rhombohedral MgLaPdAg (R3m, #160)
functional: PET-OMAD-S (machine-learned potential)
min. optical phonon freq. at Γ (imag. as negative): 79.89 cm⁻¹